DFT results

With PBE, we obtain for triclinic Al2Ga3InP6 in P1 an average nearest-neighbor distance around In (CN = 4) of 2.544 Å. With PBE, we obtain for monoclinic ordered Al0.4In0.2Ga0.4P0.6As0.4 in Cm an average nearest-neighbor distance around In (CN = 4) of 2.590 Å and an average nearest-neighbor distance around Al (CN = 4) of 2.434 Å. With PBEsol, we obtain for monoclinic In2GaB5N8 in Pm an average nearest-neighbor distance around In (CN = 4) of 2.158 Å. With PBEsol, we obtain for monoclinic ordered Sc0.25In0.25Al0.5N in Pm an average nearest-neighbor distance around In (CN = 4) of 2.143 Å and an average nearest-neighbor distance around Sc (CN = 4) of 2.085 Å. With r²SCAN, we obtain for triclinic In4Al2P2As3Sb in P1 an average nearest-neighbor distance around In (CN = 4) of 2.653 Å. With PBEsol, we obtain for monoclinic ordered Al0.4In0.4Ga0.2P0.6As0.4 in Pm an average nearest-neighbor distance around In (CN = 4) of 2.554 Å and an average nearest-neighbor distance around Al (CN = 4) of 2.411 Å. With PBEsol, we obtain for monoclinic ordered Al1.5In4.5S7 in Pm an average nearest-neighbor distance around In (CN = 4) of 2.676 Å and an average nearest-neighbor distance around Al (CN = 4) of 2.431 Å. Calculations on monoclinic In3AlBP5 in Cm with r²SCAN yield an average nearest-neighbor distance around In (CN = 4) of 2.532 Å and an average nearest-neighbor distance around Al (CN = 4) of 2.366 Å. Calculations on Al5InP4As2 in Cm with PBEsol yield an average nearest-neighbor distance around In (CN = 4) of 2.525 Å and an average nearest-neighbor distance around Al (CN = 4) of 2.411 Å. Calculations on monoclinic ordered Sc0.2In0.2Ga0.2Al0.4N in Cm with PBEsol yield an average nearest-neighbor distance around In (CN = 4) of 2.138 Å and an average nearest-neighbor distance around Sc (CN = 4) of 2.068 Å. With r²SCAN, we obtain for monoclinic ordered HgIn1.5Ga0.5Se4 in C2 an average nearest-neighbor distance around In (CN = 4) of 2.607 Å and an average nearest-neighbor distance around Ga (CN = 4) of 2.432 Å. With r²SCAN, we obtain for monoclinic In3ScO6 in Cm an average nearest-neighbor distance around In (CN = 4) of 2.140 Å. Calculations on monoclinic In2AlP2As in Cm with PBEsol yield an average nearest-neighbor distance around In (CN = 4) of 2.557 Å and an average nearest-neighbor distance around Al (CN = 4) of 2.429 Å. With PBE, we obtain for In2Al3P2As3 in Cm an average nearest-neighbor distance around In (CN = 4) of 2.611 Å.